At the r²SCAN level, Mo2Ti2CN in Imm2, orthorhombic shows a D(E) averaged from about 0.2 eV below to about 0.2 eV above E_F of 0.746 states/eV per atom.
At the HSE level, a (10-10)-oriented surface of WNiP2 in P63/mmc, hexagonal (film thickness 11.5 Å) shows a D(E) averaged from about 0.2 eV below to about 0.2 eV above E_F of 0.344 states/eV per atom.